First-principles data

rhombohedral InAu3CuSb (#160) | LDA (remark: doubtful: it includes the strain energy of another functional's geometry) | Cu4InSb–Au4InSb mixing energy (F-43m endmembers as reference) -16.09 meV per atom